Simulation summary

According to LDA, a two-dimensional structure of ZrMoS₄ has a density of states within about 0.2 eV of the Fermi level of 0.578 states/eV per atom.
At the LAK level, PdPt₃Ge₂Si₂ in Pm shows a density of states within about 0.2 eV of the Fermi level of 0.231 states/eV per atom.
According to PW91, SrAl₄ in I4/mmm (-1.5% (110) biaxial strain) has a density of states within about 0.2 eV of the Fermi level of 0.251 states/eV per atom, an energy relative to the unstrained cell of 3.761 meV/atom and a mean in-plane stress, positive in tension of -1.853 GPa.
At the GGA-PBE level, SnGe in P6₃/mmc (remark: doubtful) shows a density of states within about 0.2 eV of the Fermi level of 0.495 states/eV per atom.